formula & symmetry & system & functional & result \\
\hline
La$_3$CoInS$_7$ & P6$_3$, #173 & in the ferromagnetic phase & HSE06 & computed bandgap energy 0.00 eV \\
Fe5GaSi2 & I4/mmm & on the lattice of Fe5GaGe2 & LDA & near-Fermi-level density of states (DOS, window half-width ≈ 0.2 eV) 0.520 states/eV per atom; electron spin polarization in an energy window around E$_F$ 17.31 %; maximum local spin moment 2.263 μB; magneto-crystalline anisotropy energy per atom (positive values indicate an easy axis) -0.007 meV per atom; magnetocrystalline anisotropy constant K (K > 0 for an easy axis) -0.106 MJ/m³; orbital contribution to the magnetic moment of the most magnetic element 0.011 μB \\